Simulation summary

1. rhombohedral Al2CS (space group No. 160), P_S, 14.3% P: PBEsol electronic density of states near the Fermi level (within about 0.4 eV) 0.180 states/eV per atom
2. TiTaNbC3 (space group Imm2), (010) surface, 6.6 Å film: r2SCAN work function φ 3.5 eV